Computed values

* SnCuHo3S7 (No. 173): HSE06 (remark: 4f moments left out) net magnetic moment 0.00 μB per atom